(10$\bar{1}$0) Fe$_{2}$CoNi$_{3}$ surface (space group P$\bar{3}$m1), thickness t = 8.5 Å | DFT-PBEsol | mean NN distance: 2.406 angstrom | separation of the film's two opposite outermost atomic planes: 7.689 angstrom | shortest interatomic contact: 2.375 angstrom
(1 0 1) tetragonal GdNbO$_{4}$ surface, thickness t = 14.2 Å | DFT-PBEsol | mean NN distance: 1.947 angstrom | separation of the film's two opposite outermost atomic planes: 13.28 angstrom | shortest interatomic contact: 1.825 angstrom
Fe5Si (space group P-3m1), (11-20) surface, 7.9 Å film | DFT-PBEsol | mean NN distance: 2.379 angstrom | separation of the film's two opposite outermost atomic planes: 5.931 angstrom | shortest interatomic contact: 2.364 angstrom
CuTiGe (space group P63mc), (11-20) surface, 8.1 Å film | DFT (r2SCAN) | mean NN distance: 2.466 angstrom | separation of the film's two opposite outermost atomic planes: 6.370 angstrom | shortest interatomic contact: 2.332 angstrom